First-principles data

We ran HSE06 on r2SCAN geometries on an O atom (bonded to 2 Ga and 1 Zn at 1.85 to 1.95 Å) in a-InGaZnO₄ obtained at a quenching rate of 270 K ps⁻¹ (pristine, quenched model 1) (remark: such values missed their lab check; a learned potential made the glass) and found that its quadrupole coupling C_Q of ¹⁷O is 6.00 MHz.